First-principles data

* alpha-Al2O3 in R-3c: GGA-PBE static k value 11 [experiment: static permittivity = 9.8 (corundum, possibly at 500 C)]
* Zn₂SSe in P3m1, no. 156, (0001) in-plane biaxial strain of +3%, no out-of-plane cell relaxation: GGA-PBE (remark: doubtful) static k value 11
* Ge2CO2 in I-4m2, -1% biaxial strain in the (001) plane: PBE+D3(BJ) static k value 9
* zirconium orthosilicate in F-43m, no. 216, under 1.5 GPa pressure: GGA-PBEsol static k value 4 [experiment: ZrSiO4 (phase not stated) at ambient pressure: static permittivity = 12.6 (at 1 MHz)]